DFT results

compound & case & method & distance from the V atom to its nearest neighbour, Te (charge 0) [Å] & displacement of the V atom from the lattice site (charge 0) [Å] & distance from the V atom to its nearest neighbour, Te (charge -1) [Å] & displacement of the V atom from the lattice site (charge -1) [Å] \\
\hline
α-As2Te3 & vanadium dopant on an As site, 4i site, CN = 6 (Te), mean d = 2.87 Å & r2SCAN+rVV10 & 2.75 & 0.11 & 2.77 & 0.13 \\